Calculations on the (001) surface of lutetium mononitride (LuN) in Fm-3m, no. 225 (9.4 Å thick) with DFT (PBE) yield a WF of 2.77 eV.